{"compound": "wurtzstannite Cu2ZnGeS4", "system": "Br incorporated on the S sublattice (site 2 of 3), 1/16 substitution", "method": "r2SCAN+D3(BJ)", "total spin moment per cell [μ_B]": 1, "maximum local spin moment [μ_B]": 0.206}